First-principles data

r²SCAN gives BaAgBiS3 in P21/m an average S-site bond length (first coordination sphere) of 2.967 Å.

r²SCAN gives Cs2CaCd2S4 in C2/m an average S-site bond length (first coordination sphere) of 2.575 Å.

r²SCAN predicts that CsHS (cesium bisulfide) in P21/m has an average S-site bond length (first coordination sphere) of 1.344 Å.

r²SCAN predicts that MgV2S4 in C2/m (remark: doubtful: a missing or small moment may come from starting with too little spin, or none) has an average S-site bond length (first coordination sphere) of 2.458 Å.

r²SCAN gives Cu4SnPbS6 in Cm an average S-site bond length (first coordination sphere) of 2.365 Å.

r²SCAN gives SrS2 in C2/c an average S-site bond length (first coordination sphere) of 2.112 Å.

r²SCAN gives Bi3SbO2S4 in Cm an average S-site bond length (first coordination sphere) of 3.031 Å.

HSE06 predicts that LiS2 in P21/c has an average S-site bond length (first coordination sphere) of 1.975 Å.

r²SCAN gives Sc3Tl2InS6 in C2/m an average S-site bond length (first coordination sphere) of 2.747 Å.

r²SCAN predicts that LaS2 (lanthanum disulphide) in C2/m has an average S-site bond length (first coordination sphere) of 2.801 Å.

r²SCAN gives CaTi2S5 in C2 an average S-site bond length (first coordination sphere) of 2.411 Å.

r²SCAN predicts that Os2S5 in C2/m has an average S-site bond length (first coordination sphere) of 2.343 Å.